DFT results

formula; symmetry; system; theory; remark; magnetization M [μB/atom]
RhCo3; P4/mmm; (110) surface, 5.4 Å film; r²SCAN; -; 1.7
Hf2Zr2VSe10; C2/m; -; HSE06+D3(BJ); -; 0.1
trigonal TaTi2O6; P-31m, trigonal; (11-20) surface, slab thickness = 7.4 Å; GGA-PBEsol; -; 0.1
tetragonal V4Ru4Ir5; I4/m, tetragonal; (100) surface, slab thickness = 4.8 Å; r²SCAN; -; 0.1
tetragonal Fe4Pt4Ni; I4/mmm, tetragonal; (100) surface, slab thickness = 8.1 Å; HISS; -; 1.7
trigonal Ti3Pd4In2; P-3m1, trigonal; (10-10) surface, slab thickness = 15.4 Å; HSE; -; 0.3
cubic Mn2FeAl; Fm-3m, cubic; -; vdW-DF-cx; not the ground state; 1.7
orthorhombic MnFeGe; Pmmn, orthorhombic; (010) surface, slab thickness = 3.8 Å; DFT-LDA; -; 1.9
Pd2Au8Ag; -; (110)-oriented slab, film thickness ~8 Å, plane indexed on the ordered lattice, Ni replacing the outermost Au atoms; GGA-PBEsol; -; 0.0
tetragonal Fe4CoAl; P4/mmm, tetragonal; (101) surface, slab thickness = 10.7 Å; HSE; -; 2.2
hexagonal MnFeSi; P-62m, hexagonal; (10-10) surface, slab thickness = 5.5 Å; r²SCAN; -; 1.8
VFeGa; -; (110) film, about 10 Å thick, with In for the outermost Ga; GGA-PBEsol; -; 0.0
tetragonal Co2PdNi2; I4/mmm, tetragonal; (101) surface, slab thickness = 10.0 Å; GGA-PBEsol; -; 1.1
orthorhombic AgCrSnSe4; Imma, orthorhombic; -; DFT-LDA; -; 0.4
monoclinic FeCo3Ni2; C2/m, monoclinic; (100) surface, slab thickness = 10.4 Å; r²SCAN; -; 1.6
cubic NbRhCoGa; F-43m, cubic; (110) surface, slab thickness = 6.4 Å; GGA-PBEsol; -; 0.0